Compound  Space group  Method  Bulk modulus [GPa]  measured
monoclinic Cs₂Cu₂MgI₆  P2₁/m, #11  r2SCAN+rVV10  15  -
orthorhombic Cs₂PtAu₂  Cmce, #64  r2SCAN+rVV10  41  -
rhombohedral BiInF₆  R3̄, #148  r2SCAN+rVV10  25  -
HgIr2S5  C2/m  DFT-r2SCAN  59  -
LaPt  P63/mmc  DFT-r2SCAN  87  -
trigonal Cs₃VMo₂(SO₄)₆  P3̄, #147  r2SCAN+U  28  -
Ti3Au2N2  R-3m  DFT-r2SCAN  192  -
KPa3P4  R-3m  DFT-r2SCAN  73  -
cubic Co₂₄Al₅  I4̄3m, #217  DFT-r2SCAN  191  -
triclinic Hg₃₀Be₈SnTcSe₄₀  P1, #1  r2SCAN+rVV10  52  -
tetragonal Cu₆Al₁₉Se₃₂  P4̄2m, #111  DFT-r2SCAN  49  -
tetragonal In₃Ga₄Al₅As₁₂  I4̄, #82  DFT-r2SCAN  70  -
orthorhombic Ca₄Si₃B₂₁  Cmmm, #65  DFT-r2SCAN  130  -
monoclinic Ni₉IrPt₂  C2/m, #12  DFT-r2SCAN  232  -
MoSi2-type Au2Al  I4/mmm  DFT-PBEsol  155  -
monoclinic lithium nickel dioxide  C2/m, #12  r2SCAN+U  136  -
orthorhombic chromium(III) vanadate  Cmmm, #65  DFT-r2SCAN  250  CrVO4 (CrVO4-type, Cmcm): bulk modulus 63 GPa
LuMgAlO4  Pnma  DFT-r2SCAN  194  -
orthorhombic Be₂SiS₂Br₄  Fdd2, #43  DFT-r2SCAN  16  -
rhombohedral Ta₆Au₇C₄  R3̄m, #166  DFT-r2SCAN  203  -
Mg(OH)2  Fd-3m  DFT-r2SCAN  52  Mg(OH)2 (brucite, P-3m1): bulk modulus 42 GPa
trigonal V₄CdC₂  P3̄m1, #164  DFT-r2SCAN  178  -
rhombohedral La₂CuAlO₆  R3̄, #148  DFT-r2SCAN  183  -
orthorhombic Ca₃La₃RuPd₅Sn₃  Amm2, #38  DFT-r2SCAN  71  -